We ran r2SCAN with HSE06 band edges on the Ca_Al defect in cubic GaAl₃P₄ (P-43m) (ordered alloy, under the most favorable growth conditions for the defect, Δμ_Ca = -2.4 eV and Δμ_Al = -1.25 eV relative to the elemental phases) (remark: not converged with the cell's size; the defect may not keep this charge in a larger cell; not checked against measurements) and found that its defect formation energy at the valence band maximum (q = +1) is 3.10 eV.
We ran r2SCAN with HSE06 band edges on the Siᵢ defect in cubic lanthanum(III) oxide (Ia-3) (dopant-favourable growth limit, μ_Si − μ_Si(elemental) = -0.28 eV) (remark: a lower state may be missing; an unsure finite-size correction; not checked against measurements) and found that its defect formation energy at the valence band maximum (q = +4) is -11.42 eV and its formation energy with the Fermi level at midgap is -1.57 eV.
We ran r2SCAN with HSE06 band edges on interstitial Fe in ferroelectric LiTaO3 (R3c) (in the growth that favours it most, with chemical potentials relative to the elements of 0 eV for Fe) (remark: a lower state may be missing; an unsure finite-size correction; not checked against measurements) and found that its defect formation energy at the valence band maximum (q = +6) is -11.80 eV.
We ran r2SCAN with HSE06 band edges on the La_Zn defect in cubic MgZn₇Se₈ (F-43m) (ordered alloy, 4b site with 4 Se nearest neighbors at an average distance of 2.47 Å, under the growth conditions most favorable for the defect, Δμ_La = -3.31 eV and Δμ_Zn = -0.01 eV relative to the elemental phases) (remark: not converged with the cell's size; not checked against measurements) and found that its defect formation energy at the valence band maximum (q = +1) is 0.17 eV, its defect formation energy at the valence band maximum (q = -1) is 5.82 eV and its formation energy with the Fermi level at midgap is 1.42 eV.
We ran HSE06 on the Bᵢ defect in tetragonal GaAlSb₂ (P-4m2) (chemically ordered alloy, elemental reservoirs (Δμ_i = 0 for all species)) (remark: a lower state may be missing; not checked against measurements) and found that its defect formation energy at the valence band maximum (q = -1) is 4.59 eV.
When the Ru_Mg defect in cubic Mg₃CdTe₄ (P-43m) (ordered alloy, under the most favorable growth conditions for the defect, Δμ_Ru = 0 eV and Δμ_Mg = -1.44 eV relative to the elemental phases) is calculated with r2SCAN+rVV10 with HSE06 band edges (remark: not checked against measurements), the defect formation energy at the valence band maximum (q = +2) is 1.28 eV, the defect formation energy at the valence band maximum (q = +1) is 1.79 eV, the defect formation energy at the valence band maximum (q = 0) is 2.77 eV, the defect formation energy at the valence band maximum (q = -1) is 4.58 eV, the defect formation energy at the valence band maximum (q = -2) is 8.05 eV and the formation energy with the Fermi level at midgap is 2.77 eV.
When the Pt_B defect in monoclinic Al₇BN₈ (Cm) (ordered alloy, under the most favorable growth conditions for the defect, Δμ_Pt = -0.25 eV and Δμ_B = -1.72 eV relative to the elemental phases) is calculated with r2SCAN with HSE06 band edges (remark: the host itself is unstable; the chemical potentials are unsure; not converged with the cell's size; an unsure finite-size correction; not checked against measurements), the defect formation energy at the valence band maximum (q = +3) is 0.79 eV.
When the C_O defect in tetragonal barium titanium oxide (2c site, 2 titanium neighbours, average distance 1.99 Å, chemical potentials fixed at the pure-element values) is calculated with HSE06 (remark: the perfect host is probably unstable at 0 K; not checked against measurements), the defect formation energy at the valence band maximum (q = +4) is -2.27 eV and the defect formation energy at the valence band maximum (q = -2) is 13.25 eV.
When the Pd_Mg defect in cubic MgZn₃Se₄ (P-43m) (ordered alloy, under the most favorable growth conditions for the defect, Δμ_Pd = -0.17 eV and Δμ_Mg = -2.34 eV relative to the elemental phases) is calculated with r2SCAN with HSE06 band edges (remark: not converged with the cell's size; not checked against measurements), the defect formation energy at the valence band maximum (q = +2) is 0.99 eV.
When the Bᵢ defect in tetragonal MgZnSe₂ (P-4m2) (ordered phase of the alloy, optimal growth conditions for incorporation, B chemical potential 0 eV relative to its elemental reference) is calculated with r2SCAN+rVV10 with HSE06 band edges (remark: a lower state may be missing; not checked against measurements), the defect formation energy at the valence band maximum (q = +3) is 0.22 eV, the defect formation energy at the valence band maximum (q = +2) is 1.80 eV, the defect formation energy at the valence band maximum (q = +1) is 2.26 eV, the defect formation energy at the valence band maximum (q = 0) is 4.32 eV, the defect formation energy at the valence band maximum (q = -1) is 6.72 eV and the defect formation energy at the valence band maximum (q = -2) is 10.17 eV.
When the Co_Bi defect in rhombohedral bismuth triselenide (growth conditions chosen to minimise the dopant's formation energy, chemical potentials of -0.26 eV (Co) and -0.43 eV (Bi) referenced to the elements) is calculated with r2SCAN+rVV10 with HSE06 band edges (remark: the defect may not keep this charge in a larger cell; not checked against measurements), the defect formation energy at the valence band maximum (q = +4) is 2.40 eV and the defect formation energy at the valence band maximum (q = +1) is 1.74 eV.
We ran r2SCAN with HSE06 band edges on the Se_O defect in monoclinic tungstic oxide (P2₁/c) (4e site, 2 × W at avg. 1.97 Å, most favorable growth limit for this defect, Δμ(Se) = 0 eV, Δμ(O) = -2.3 eV vs. the elements) (remark: a lower state may be missing; not converged with the cell's size; not checked against measurements) and found that its defect formation energy at the valence band maximum (q = +3) is -4.25 eV and its defect formation energy at the valence band maximum (q = +2) is -2.69 eV.
When the Liᵢ defect in rock-salt lead monoselenide (dopant-favourable growth limit, μ_Li − μ_Li(elemental) = -1.47 eV) is calculated with r2SCAN+rVV10 with HSE06 band edges (remark: a lower state may be missing; not checked against measurements), the defect formation energy at the valence band maximum (q = +1) is 0.20 eV and the formation energy with the Fermi level at midgap is 0.56 eV.
When the Sn_Pb defect in orthorhombic lead zirconium oxide (Pbam) (Wyckoff 4g site, 4 O neighbours at a mean 2.50 Å, under the growth conditions most favourable to it, Δμ_Sn = -0.8 eV, Δμ_Pb = 0 eV) is calculated with r2SCAN with HSE06 band edges (remark: not checked against measurements), the defect formation energy at the valence band maximum (q = -3) is 12.59 eV.